First-principles data

a-InGaZnO4:H_i, charge -1, as a hydroxyl whose O is bonded to Zn at 1.99 Å, Zn at 2.00 Å, In at 2.32 Å, with the next O 2.23 Å from H by DFT-r2SCAN (remark: a learned potential made the glass; this method's wavenumbers just missed their lab check) => harmonic O-H stretching frequency 3636 cm-1, oxygen–hydrogen bond length 0.972 angstrom, Bader charge of the hydrogen atom 0.58 e